HSE06 run on rutile germanium dioxide, Ni(i) defect (remark: this charge state isn't settled) finished: shortest Ni–O bond length, q = +3 = 1.75 Å, shortest Ni–O bond length, q = +2 = 1.85 Å, shortest Ni–O bond length, q = +1 = 1.82 Å